First-principles data

According to r2SCAN meta-GGA, W substituting for Nb (site 1 of 2) in HfZrNb2N4 (P3m1) (1 in 8) has a DOS within ~0.4 eV of E_F of 0.246 states/eV per atom.

According to DFT (PBEsol), Cr substituting for Nb in NbAu2 (P6/mmm) (1 in 9) has a DOS within ~0.4 eV of E_F of 0.427 states/eV per atom, a spin polarization P close to the Fermi level of 16.21 %, a total spin moment m_s of the cell of 2.947 μ_B and a maximum spin magnetic moment on a single atom of 3.239 μ_B.

According to r2SCAN meta-GGA, substitutional vanadium in fcc copper (6.25% V doping) has a DOS within ~0.4 eV of E_F of 0.377 states/eV per atom, a spin polarization P close to the Fermi level of 10.12 %, a total spin moment m_s of the cell of 2.936 μ_B and a maximum spin magnetic moment on a single atom of 2.097 μ_B.

According to HSEsol, monoclinic intermetallic Ru2AgCuNi2 (Pm, monoclinic) has a DOS within ~0.4 eV of E_F of 0.387 states/eV per atom, a spin polarization P close to the Fermi level of -34.86 % and a maximum spin magnetic moment on a single atom of 1.913 μ_B.

At the rSCAN level, trigonal zirconium titanium niobium nitride Zr3Ti2NbN6 (P3m1, trigonal) shows a DOS within ~0.4 eV of E_F of 0.377 states/eV per atom.

At the DFT (PBEsol) level, Cl at the B position (ClB) in AlB2-type yttrium diboride (1 out of 16) shows a DOS within ~0.4 eV of E_F of 0.269 states/eV per atom.

According to HSE06 hybrid DFT, monoclinic ordered Hf0.2Zr0.8C (C2/m, monoclinic) has a DOS within ~0.4 eV of E_F of 0.107 states/eV per atom.

According to DFT (PBEsol), Al at the Si position (Al(Si)) (site 2 of 3) in tetragonal lanthanum vanadium platinum silicide La2VPt3Si4 (P-4m2, tetragonal) (1 out of 16) has a DOS within ~0.4 eV of E_F of 0.587 states/eV per atom, a spin polarization P close to the Fermi level of 15.52 %, a total spin moment m_s of the cell of 4.562 μ_B and a maximum spin magnetic moment on a single atom of 1.136 μ_B.

According to DFT (PBEsol), Pd substituting for Cu (next to 5 In and 9 Ni) in Ni5Cu3In4 (P3m1) (1 in 9) has a DOS within ~0.4 eV of E_F of 0.571 states/eV per atom.

At the r2SCAN meta-GGA level, a neutral Mg-on-Sr antisite (site 3 of 5) in Sr14CaMg (P4/mmm) (32-atom cell) shows a DOS within ~0.4 eV of E_F of 1.194 states/eV per atom.

According to vdW-DF3-opt1, Ni3Zn3Ga (R-3m) has a DOS within ~0.4 eV of E_F of 0.416 states/eV per atom.

At the HSE06 hybrid DFT level, a neutral missing Pt atom (VPt) (site 1 of 4) in tetragonal intermetallic YZr2Pt9 (P4/mmm, tetragonal) (supercell of 24 atoms) shows a DOS within ~0.4 eV of E_F of 0.264 states/eV per atom.